DFT results

Task: estimate the DFT (LDA) result for neutral H at an interstitial site (H(i)) in NaIrPb2O6 (R3, No. 146) (40-atom cell, from the pure elements) (remark: doubtful: it includes the strain energy of another functional's geometry).
Answer: formation energy E_f -1.1 eV

Task: estimate the PET-MAD-S 1.6 (machine-learned potential) result for neutral H at an interstitial site (H(i)) in K2NbCl6 (P-3m1, No. 164) (27-atom cell, from the pure elements) (remark: doubtful: it includes the strain energy of another functional's geometry).
Answer: formation energy E_f 0.6 eV

Task: estimate the DFT-PBEsol result for a neutral Y self-interstitial (Y(i)) in RbYTl2Cl6 (R3, No. 146) (30-atom cell, from the pure elements).
Answer: formation energy E_f 0.5 eV

Task: estimate the hybrid DFT (HSE06) result for a neutral Ti-on-Sb antisite (Ti(Sb)) in Ti4N2PSb (P-6m2, No. 187) (32-atom cell, from the pure elements) (remark: doubtful: it includes the strain energy of another functional's geometry).
Answer: formation energy E_f 0.5 eV

Task: estimate the vdW-DF3-opt1 result for a neutral Ag vacancy (V(Ag)) in Sr6AgIn (C2/m, No. 12) (32-atom cell, from the pure elements) (remark: doubtful: it includes the strain energy of another functional's geometry).
Answer: formation energy E_f 0.7 eV

Task: estimate the PET-OMat-S (machine-learned potential) result for a neutral Ga vacancy (V(Ga)) in LaGa2Ge2 (P-3m1, No. 164) (30-atom cell, from the pure elements).
Answer: formation energy E_f 1.1 eV

Q: What does PET-OMAD-S (machine-learned potential) give for a neutral Al vacancy in NbAlC (P4/nmm) (48-atom cell, from the pure elements)?
A: The formation energy E_f is 0.8 eV.

Q: What does hybrid DFT (HSE06) give for a neutral Ti vacancy (next to 8 Ti and 4 Zn) in Ti6CuZn (P4/mmm) (32-atom cell, from the pure elements) (remark: doubtful: it includes the strain energy of another functional's geometry)?
A: The formation energy E_f is 2.2 eV.

Q: What does GAM give for a neutral F vacancy (V(F)) in NaSrCuF6 (P312, No. 149) (27-atom cell, from the pure elements) (remark: doubtful: it includes the strain energy of another functional's geometry)?
A: The formation energy E_f is 1.7 eV.

Task: estimate the DFT (LDA) result for a neutral Se vacancy (V(Se)) (site 1 of 4) in In3Ga5Se4S4 (P1, No. 1) (32-atom cell, from the pure elements) (remark: doubtful: it includes the strain energy of another functional's geometry).
Answer: formation energy E_f 2.1 eV

Q: What does SOGGA give for a neutral Pd-on-Si antisite (site 1 of 3) in Sr2Pt3PdSi4 (P-4m2) (30-atom cell, from the pure elements) (remark: doubtful: it includes the strain energy of another functional's geometry)?
A: The formation energy E_f is 1.1 eV.

Q: What does DFT-PBEsol give for a neutral Ru vacancy (V(Ru)) in TaRuCoGa (F-43m, No. 216) (32-atom cell, from the pure elements)?
A: The formation energy E_f is 1.1 eV.

Task: estimate the DFT-PBEsol result for a neutral As vacancy in Sc5As3 (P63/mcm) (32-atom cell, As-rich).
Answer: formation energy E_f 4.4 eV

Q: What does hybrid DFT (HSE06) give for a neutral Sn vacancy (site 2 of 3) in Sr2PdNi3Sn4 (P-4m2) (30-atom cell, from the pure elements) (remark: doubtful: it includes the strain energy of another functional's geometry)?
A: The formation energy E_f is 2.2 eV.

Task: estimate the DFT (r2SCAN) result for a neutral B vacancy (V(B)) in NbPtB (Cmcm, No. 63) (30-atom cell, from the pure elements).
Answer: formation energy E_f 2.4 eV

Task: estimate the r2SCAN+SOC result for a neutral Ba vacancy (V(Ba)) (14-fold site) in Ba3In5 (P63/mmc, No. 194) (32-atom cell, Ba-rich).
Answer: formation energy E_f 2.2 eV

Q: What does BLYP give for a neutral N self-interstitial (N(i)) in Sr3VN3 (Cmcm, No. 63) (28-atom cell, from the pure elements) (remark: doubtful: it includes the strain energy of another functional's geometry)?
A: The formation energy E_f is -0.1 eV.

Task: estimate the DFT-PBEsol result for a neutral Al vacancy (V(Al)) in Y3ZnAl2 (P4/mmm, No. 123) (24-atom cell, from the pure elements).
Answer: formation energy E_f 1.6 eV

Q: What does DFT-PBEsol give for a neutral Nb vacancy (V(Nb)) in NbMo5Ir2 (P-4m2, No. 115) (32-atom cell, from the pure elements)?
A: The formation energy E_f is 3.0 eV.

Task: estimate the PET-OMat-S (machine-learned potential) result for a neutral Ti-on-Fe antisite (site 3 of 4) in Ti3Fe8Pt (P3m1) (36-atom cell, from the pure elements).
Answer: formation energy E_f 0.2 eV

Task: estimate the hybrid DFT (HSE06) result for a neutral Hf-on-Pt antisite (Hf(Pt)) in Hf5Pt3 (P63/mcm, No. 193) (32-atom cell, Pt-rich) (remark: doubtful: it includes the strain energy of another functional's geometry).
Answer: formation energy E_f 5.7 eV

Q: What does optB88-vdW give for a neutral O vacancy (site 3 of 8) in MgCd2Zn5O8 (Pm) (32-atom cell, from the pure elements) (remark: doubtful: it includes the strain energy of another functional's geometry)?
A: The formation energy E_f is 2.4 eV.

Q: What does DFT-PBEsol give for a neutral Co vacancy (V(Co)) in HCoO2 (R-3m, No. 166) (64-atom cell, from the pure elements) (remark: doubtful: the cell's symmetry or starting geometry may have kept it from a lower structure)?
A: The formation energy E_f is 3.0 eV.

Task: estimate the DFT-PBEsol result for a neutral Li vacancy in LiRhGa2 (Fm-3m) (64-atom cell, from the pure elements) (remark: doubtful).
Answer: formation energy E_f 0.7 eV